{"compound": "bixbyite Y₂O₃(111) hydroxylated to 3.1 bridging OH groups per nm²", "system": "band of the symmetric Mo-O stretch of O bonded to Mo and Y (one mode per cell) at the reacting site after the step O-H* + MoO2Cl2 → O-MoO2Cl* + HCl, A_cell = 1.9 nm²", "method": "r²SCAN+rVV10", "remark": "such values missed their lab check in r2SCAN+rVV10; the product may have lower forms", "harmonic wavenumber [cm-1]": 972, "harmonic wavenumber with D in place of H [cm-1]": 972}